First-principles data

[r2SCAN] Al₂CaTe₄ (space group P4/nbm, No. 125), (001)-plane biaxial strain: +1%: lowest optical phonon at the zone centre (negative if imaginary) = 40.29 cm⁻¹, mean electronic relative permittivity = 6.848, long-wavelength refractive index (mean over directions) = 2.617